According to HSE06 + Boltzmann transport with a constant relaxation time, LuAg4 [I4/m] (r2SCAN structure) (remark: the same calculation in r2SCAN missed its lab check on Hall coefficients for a constant mean free path; a component's sign depends on the scattering that is assumed) has a weak-field ordinary Hall coefficient at 295 K with the magnetic field along the a axis of 1.13 ×10⁻¹⁰ m³/C, an ordinary Hall resistivity per unit field ρH/B at 295 K for weak B along c (negative for electron-like conduction) of -1.19 ×10⁻¹⁰ m³/C and an ordinary Hall effect (OHE) coefficient averaged over orientations at 295 K (weak field, negative for electrons) of 0.358 ×10⁻¹⁰ m³/C.

At the r2SCAN with spin–orbit coupling + Boltzmann transport with a constant mean free path level, YZnSn [P6₃/mmc] (r²SCAN geometry) (remark: the same calculation in r2SCAN missed its lab check) shows a weak-field ordinary Hall coefficient at 295 K with the magnetic field along the a axis of -22.9 ×10⁻¹⁰ m³/C, an ordinary Hall resistivity per unit field ρH/B at 295 K for weak B along c (negative for electron-like conduction) of 1.45 ×10⁻¹⁰ m³/C and an ordinary Hall effect (OHE) coefficient averaged over orientations at 295 K (weak field, negative for electrons) of -14.8 ×10⁻¹⁰ m³/C.

At the r2SCAN with spin–orbit coupling + Boltzmann transport with a constant relaxation time level, Rb₃Au₇ [Cmmm] (relaxed using the r2SCAN functional, a the shortest axis and b the longest) (remark: the same calculation in r2SCAN missed its lab check on Hall coefficients for a constant mean free path; a component's sign depends on the scattering that is assumed; so anisotropic that a polycrystal's value can lie far from the mean) shows a weak-field ordinary Hall coefficient at 295 K with the magnetic field along the a axis of -4.91 ×10⁻¹⁰ m³/C, an ordinary Hall coefficient for B ∥ b and ωcτ ≪ 1 at 295 K (RH < 0 for electrons) of -0.816 ×10⁻¹⁰ m³/C, an ordinary Hall resistivity per unit field ρH/B at 295 K for weak B along c (negative for electron-like conduction) of 10.3 ×10⁻¹⁰ m³/C and an ordinary Hall effect (OHE) coefficient averaged over orientations at 295 K (weak field, negative for electrons) of 1.53 ×10⁻¹⁰ m³/C.

According to PBEsol + Boltzmann transport with a constant mean free path, BaAl₂ [Fd3̄m] (r²SCAN geometry) (remark: the same calculation in r2SCAN missed its lab check; the mean Hall coefficient's sign depends on the scattering that is assumed) has an ordinary Hall effect (OHE) coefficient at 295 K (weak field, negative for electrons) of 3.99 ×10⁻¹⁰ m³/C.

According to r2SCAN + Boltzmann transport with a constant relaxation time, BaCu₂P₄ [Fddd] (r²SCAN geometry, a < b < c setting) (remark: this method missed its lab check on Hall coefficients for a constant mean free path) has a weak-field ordinary Hall coefficient at 295 K with the magnetic field along the a axis of -13.0 ×10⁻¹⁰ m³/C, an ordinary Hall coefficient for B ∥ b and ωcτ ≪ 1 at 295 K (RH < 0 for electrons) of 9.01 ×10⁻¹⁰ m³/C, an ordinary Hall resistivity per unit field ρH/B at 295 K for weak B along c (negative for electron-like conduction) of 4.58 ×10⁻¹⁰ m³/C and an ordinary Hall effect (OHE) coefficient averaged over orientations at 295 K (weak field, negative for electrons) of 0.205 ×10⁻¹⁰ m³/C.

At the r2SCAN + Boltzmann transport with a constant relaxation time level, ScPdGe [P-62m] (r2SCAN structure) (remark: this method missed its lab check on Hall coefficients for a constant mean free path) shows a weak-field ordinary Hall coefficient at 295 K with the magnetic field along the a axis of 1.46 ×10⁻¹⁰ m³/C, an ordinary Hall resistivity per unit field ρH/B at 295 K for weak B along c (negative for electron-like conduction) of 0.386 ×10⁻¹⁰ m³/C and an ordinary Hall effect (OHE) coefficient averaged over orientations at 295 K (weak field, negative for electrons) of 1.10 ×10⁻¹⁰ m³/C.

At the PBEsol + Boltzmann transport with a constant mean free path level, AgSbTe2 [P4/mmm] (r2SCAN structure) (remark: the same calculation in r2SCAN missed its lab check; without dispersion, so weakly bound layers or chains may lie too far apart; the lattice has imaginary phonons at 295 K in one or more functionals; the mean Hall coefficient's sign depends on the scattering that is assumed; may not be converged) shows a weak-field ordinary Hall coefficient at 295 K with the magnetic field along the a axis of 2.53 ×10⁻¹⁰ m³/C, an ordinary Hall resistivity per unit field ρH/B at 295 K for weak B along c (negative for electron-like conduction) of 0.497 ×10⁻¹⁰ m³/C and an ordinary Hall effect (OHE) coefficient averaged over orientations at 295 K (weak field, negative for electrons) of 1.85 ×10⁻¹⁰ m³/C.

At the HSE06 + Boltzmann transport with a constant mean free path level, BaTl₄ [C2/m] (relaxed using the r2SCAN functional, b the shortest axis and a the longest) (remark: the same calculation in r2SCAN missed its lab check) shows an ordinary Hall effect (OHE) coefficient averaged over orientations at 295 K (weak field, negative for electrons) of 5.59 ×10⁻¹⁰ m³/C.

According to PBEsol + Boltzmann transport with a constant relaxation time, PdBi [P2₁/c] (relaxed using the r2SCAN functional, a the shortest axis and b the longest) (remark: the same calculation in r2SCAN missed its lab check on Hall coefficients for a constant mean free path) has an ordinary Hall effect (OHE) coefficient averaged over orientations at 295 K (weak field, negative for electrons) of 0.653 ×10⁻¹⁰ m³/C.

According to PBEsol + Boltzmann transport with a constant relaxation time, ZrSi2-type LuGe₂ (crystal structure from r2SCAN, cell edges c, a, b in order of increasing length) (remark: the same calculation in r2SCAN missed its lab check on Hall coefficients for a constant mean free path; so anisotropic that a polycrystal's value can lie far from the mean) has a weak-field ordinary Hall coefficient at 295 K with the magnetic field along the a axis of 1.06 ×10⁻¹⁰ m³/C, an ordinary Hall coefficient for B ∥ b and ωcτ ≪ 1 at 295 K (RH < 0 for electrons) of -0.175 ×10⁻¹⁰ m³/C, an ordinary Hall resistivity per unit field ρH/B at 295 K for weak B along c (negative for electron-like conduction) of 2.15 ×10⁻¹⁰ m³/C and an ordinary Hall effect (OHE) coefficient averaged over orientations at 295 K (weak field, negative for electrons) of 1.01 ×10⁻¹⁰ m³/C.

At the PBEsol + Boltzmann transport with a constant mean free path level, BaZn₅ [Cmcm] (r2SCAN-relaxed structure, c < b < a) (remark: the same calculation in r2SCAN missed its lab check) shows a weak-field ordinary Hall coefficient at 295 K with the magnetic field along the a axis of 9.89 ×10⁻¹⁰ m³/C, an ordinary Hall coefficient for B ∥ b and ωcτ ≪ 1 at 295 K (RH < 0 for electrons) of 5.55 ×10⁻¹⁰ m³/C, an ordinary Hall resistivity per unit field ρH/B at 295 K for weak B along c (negative for electron-like conduction) of -0.037 ×10⁻¹⁰ m³/C and an ordinary Hall effect (OHE) coefficient averaged over orientations at 295 K (weak field, negative for electrons) of 5.13 ×10⁻¹⁰ m³/C.

According to r2SCAN with spin–orbit coupling + Boltzmann transport with a constant mean free path, RhSe₂ [Pnma] (relaxed using the r2SCAN functional, b the shortest axis and a the longest) (remark: the same calculation in r2SCAN missed its lab check; it has a gap, or nearly one, in some functional, so may be no metal) has a weak-field ordinary Hall coefficient at 295 K with the magnetic field along the a axis of -8.31 ×10⁻¹⁰ m³/C, an ordinary Hall coefficient for B ∥ b and ωcτ ≪ 1 at 295 K (RH < 0 for electrons) of -56.8 ×10⁻¹⁰ m³/C, an ordinary Hall resistivity per unit field ρH/B at 295 K for weak B along c (negative for electron-like conduction) of -24.2 ×10⁻¹⁰ m³/C and an ordinary Hall effect (OHE) coefficient averaged over orientations at 295 K (weak field, negative for electrons) of -29.8 ×10⁻¹⁰ m³/C.

According to r2SCAN with spin–orbit coupling + Boltzmann transport with a constant mean free path, TaCoB₂ [Pnma] (at the r2SCAN equilibrium geometry, lattice constants ordered b < a < c) (remark: the same calculation in r2SCAN missed its lab check; a component's sign depends on the scattering that is assumed) has a weak-field ordinary Hall coefficient at 295 K with the magnetic field along the a axis of 8.22 ×10⁻¹⁰ m³/C, an ordinary Hall coefficient for B ∥ b and ωcτ ≪ 1 at 295 K (RH < 0 for electrons) of 3.91 ×10⁻¹⁰ m³/C, an ordinary Hall resistivity per unit field ρH/B at 295 K for weak B along c (negative for electron-like conduction) of -0.122 ×10⁻¹⁰ m³/C and an ordinary Hall effect (OHE) coefficient averaged over orientations at 295 K (weak field, negative for electrons) of 4.00 ×10⁻¹⁰ m³/C.

According to LAK + Boltzmann transport with a constant relaxation time, BaPdGe3 [I4mm] (r2SCAN structure) (remark: the same calculation in r2SCAN missed its lab check on Hall coefficients for a constant mean free path; the mean Hall coefficient's sign depends on the scattering that is assumed) has a weak-field ordinary Hall coefficient at 295 K with the magnetic field along the a axis of 2.09 ×10⁻¹⁰ m³/C, an ordinary Hall resistivity per unit field ρH/B at 295 K for weak B along c (negative for electron-like conduction) of 2.90 ×10⁻¹⁰ m³/C and an ordinary Hall effect (OHE) coefficient averaged over orientations at 295 K (weak field, negative for electrons) of 2.36 ×10⁻¹⁰ m³/C.

At the HSE06 + Boltzmann transport with a constant relaxation time level, NbPtSi [Pnma] (at the r2SCAN equilibrium geometry, lattice constants ordered b < a < c) (remark: the same calculation in r2SCAN missed its lab check on Hall coefficients for a constant mean free path) shows a weak-field ordinary Hall coefficient at 295 K with the magnetic field along the a axis of -2.68 ×10⁻¹⁰ m³/C, an ordinary Hall coefficient for B ∥ b and ωcτ ≪ 1 at 295 K (RH < 0 for electrons) of -6.92 ×10⁻¹⁰ m³/C, an ordinary Hall resistivity per unit field ρH/B at 295 K for weak B along c (negative for electron-like conduction) of 0.986 ×10⁻¹⁰ m³/C and an ordinary Hall effect (OHE) coefficient averaged over orientations at 295 K (weak field, negative for electrons) of -2.87 ×10⁻¹⁰ m³/C.

At the r2SCAN with spin–orbit coupling + Boltzmann transport with a constant relaxation time level, Li₄RhH₄ [I4/m] (r²SCAN geometry) (remark: the same calculation in r2SCAN missed its lab check on Hall coefficients for a constant mean free path; a component's sign depends on the scattering that is assumed) shows a weak-field ordinary Hall coefficient at 295 K with the magnetic field along the a axis of 0.290 ×10⁻¹⁰ m³/C, an ordinary Hall resistivity per unit field ρH/B at 295 K for weak B along c (negative for electron-like conduction) of -7.55 ×10⁻¹⁰ m³/C and an ordinary Hall effect (OHE) coefficient averaged over orientations at 295 K (weak field, negative for electrons) of -2.32 ×10⁻¹⁰ m³/C.

At the r2SCAN with spin–orbit coupling + Boltzmann transport with a constant mean free path level, ScNiSn [P6̄2m] (r²SCAN geometry) (remark: the same calculation in r2SCAN missed its lab check; so anisotropic that a polycrystal's value can lie far from the mean) shows a weak-field ordinary Hall coefficient at 295 K with the magnetic field along the a axis of 0.853 ×10⁻¹⁰ m³/C, an ordinary Hall resistivity per unit field ρH/B at 295 K for weak B along c (negative for electron-like conduction) of 49.5 ×10⁻¹⁰ m³/C and an ordinary Hall effect (OHE) coefficient averaged over orientations at 295 K (weak field, negative for electrons) of 17.1 ×10⁻¹⁰ m³/C.

At the LAK + Boltzmann transport with a constant mean free path level, Pd₅Cu₅B₂ [F4̄3m] (r²SCAN geometry) (remark: the same calculation in r2SCAN missed its lab check; may not be converged) shows an ordinary Hall effect (OHE) coefficient at 295 K (weak field, negative for electrons) of -3.41 ×10⁻¹⁰ m³/C.

At the PBEsol + Boltzmann transport with a constant mean free path level, Ni3Sn-type La₃Al [P6₃/mmc] (r²SCAN geometry) (remark: the same calculation in r2SCAN missed its lab check; a component's sign depends on the scattering that is assumed) shows a weak-field ordinary Hall coefficient at 295 K with the magnetic field along the a axis of -0.399 ×10⁻¹⁰ m³/C, an ordinary Hall resistivity per unit field ρH/B at 295 K for weak B along c (negative for electron-like conduction) of -3.64 ×10⁻¹⁰ m³/C and an ordinary Hall effect (OHE) coefficient averaged over orientations at 295 K (weak field, negative for electrons) of -1.48 ×10⁻¹⁰ m³/C.

At the PBEsol + Boltzmann transport with a constant mean free path level, IrIn3 [Pnma] (r2SCAN structure, axes c < a < b) (remark: the same calculation in r2SCAN missed its lab check) shows a weak-field ordinary Hall coefficient at 295 K with the magnetic field along the a axis of 0.414 ×10⁻¹⁰ m³/C, an ordinary Hall coefficient for B ∥ b and ωcτ ≪ 1 at 295 K (RH < 0 for electrons) of 2.28 ×10⁻¹⁰ m³/C, an ordinary Hall resistivity per unit field ρH/B at 295 K for weak B along c (negative for electron-like conduction) of 3.22 ×10⁻¹⁰ m³/C and an ordinary Hall effect (OHE) coefficient averaged over orientations at 295 K (weak field, negative for electrons) of 1.97 ×10⁻¹⁰ m³/C.

At the r2SCAN with spin–orbit coupling + Boltzmann transport with a constant mean free path level, NaPd₃Si₂ [Imm2] (crystal structure from r2SCAN, cell edges c, a, b in order of increasing length) (remark: the same calculation in r2SCAN missed its lab check) shows a weak-field ordinary Hall coefficient at 295 K with the magnetic field along the a axis of 1.79 ×10⁻¹⁰ m³/C, an ordinary Hall coefficient for B ∥ b and ωcτ ≪ 1 at 295 K (RH < 0 for electrons) of -11.2 ×10⁻¹⁰ m³/C, an ordinary Hall resistivity per unit field ρH/B at 295 K for weak B along c (negative for electron-like conduction) of -7.66 ×10⁻¹⁰ m³/C and an ordinary Hall effect (OHE) coefficient averaged over orientations at 295 K (weak field, negative for electrons) of -5.68 ×10⁻¹⁰ m³/C.

According to r2SCAN with spin–orbit coupling + Boltzmann transport with a constant relaxation time, Sc₆Pb₅ [Ibam] (crystal structure from r2SCAN, cell edges c, a, b in order of increasing length) (remark: the same calculation in r2SCAN missed its lab check on Hall coefficients for a constant mean free path; a component's sign depends on the scattering that is assumed) has a weak-field ordinary Hall coefficient at 295 K with the magnetic field along the a axis of 25.8 ×10⁻¹⁰ m³/C, an ordinary Hall coefficient for B ∥ b and ωcτ ≪ 1 at 295 K (RH < 0 for electrons) of 2.42 ×10⁻¹⁰ m³/C, an ordinary Hall resistivity per unit field ρH/B at 295 K for weak B along c (negative for electron-like conduction) of -11.4 ×10⁻¹⁰ m³/C and an ordinary Hall effect (OHE) coefficient averaged over orientations at 295 K (weak field, negative for electrons) of 5.60 ×10⁻¹⁰ m³/C.

According to HSE06 + Boltzmann transport with a constant relaxation time, PbNbS₂ [P6₃/mmc] (r²SCAN geometry) (remark: the same calculation in r2SCAN missed its lab check on Hall coefficients for a constant mean free path; so anisotropic that a polycrystal's value can lie far from the mean) has a weak-field ordinary Hall coefficient at 295 K with the magnetic field along the a axis of 3.00 ×10⁻¹⁰ m³/C, an ordinary Hall resistivity per unit field ρH/B at 295 K for weak B along c (negative for electron-like conduction) of 1.28 ×10⁻¹⁰ m³/C and an ordinary Hall effect (OHE) coefficient averaged over orientations at 295 K (weak field, negative for electrons) of 2.43 ×10⁻¹⁰ m³/C.

According to r2SCAN + Boltzmann transport with a constant relaxation time, RhPb [P6/mmm] (r²SCAN geometry) (remark: this method missed its lab check on Hall coefficients for a constant mean free path; so anisotropic that a polycrystal's value can lie far from the mean) has a weak-field ordinary Hall coefficient at 295 K with the magnetic field along the a axis of 2.79 ×10⁻¹⁰ m³/C, an ordinary Hall resistivity per unit field ρH/B at 295 K for weak B along c (negative for electron-like conduction) of -12.2 ×10⁻¹⁰ m³/C and an ordinary Hall effect (OHE) coefficient averaged over orientations at 295 K (weak field, negative for electrons) of -2.20 ×10⁻¹⁰ m³/C.